Simulation summary

DFT (r2SCAN) gives the orthorhombic AgCl3Na2(0 0 1) surface (Immm) (11.7 Å thick film) a surface energy σ of 0.4 J m⁻².

DFT (r2SCAN) predicts that the hexagonal BaCrS3(10-10) surface (P6_3/mmc) (22.8 Å thick film) (remark: doubtful: it includes the strain energy of another functional's geometry) has a surface energy σ of 0.3 J m⁻².

DFT (r2SCAN) gives the tetragonal RhRuTiZn(1 1 0) surface (P4mm) (6.5 Å thick film) a surface energy σ of 2.3 J m⁻².

DFT (LDA) predicts that the tetragonal IrSrTi(1 0 0) surface (P4/nmm) (4.3 Å thick film) (remark: doubtful: it includes the strain energy of another functional's geometry) has a surface energy σ of 1.4 J m⁻².

DFT (r2SCAN) gives the (100) surface of Hf2Nb2CN2 (Imm2) (11.0 Å film) a surface energy σ of 1.7 J m⁻².

SevenNet-l3i5 (machine-learned potential) predicts that the hexagonal BiPt2Sn(11-20) surface (P-6m2) (10.6 Å thick film) has a surface energy σ of 0.5 J m⁻².

DFT (LDA) gives the tetragonal BeMgSe2(1 1 0) surface (I-42d) (6.0 Å thick film) (remark: doubtful: it includes the strain energy of another functional's geometry) a surface energy σ of 0.6 J m⁻².

SevenNet-l3i5 (machine-learned potential) predicts that the tetragonal Pd2Si2Sr(1 0 0) surface (I4/mmm) (8.5 Å thick film) has a surface energy σ of 0.8 J m⁻².

r²SCAN+SOC gives the cubic AgLaZn2(1 1 0) surface (Fm-3m) (12.1 Å thick film) a surface energy σ of 0.9 J m⁻².

DFT (r2SCAN) predicts that the monoclinic CTiZr(0 0 1) surface (C2/m) (10.8 Å thick film) has a surface energy σ of 2.4 J m⁻².

DFT-PBEsol gives the (11-20) surface of K3Na3Bi2 (P3m1) (8.4 Å film) a surface energy σ of 0.3 J m⁻².

PET-OMAD-S (machine-learned potential) predicts that the (010) surface of Ba2In2Bi2P (C2/m) (4.3 Å film) has a surface energy σ of 0.5 J m⁻².